DFT results

| formula | space group | method | result |
|---|---|---|---|
| Zn5HfY4 | P4/mmm | r²SCAN | theoretical electronic band gap Eg with SOC included 0.00 eV |
| SrBa2TeO6 | C2/m | r²SCAN | dE_g/dP 80.4 meV/GPa; theoretical band gap volume deformation potential -8.78 eV; theoretical aV (lowest direct gap) -8.91 eV; incompressibility K 109 GPa |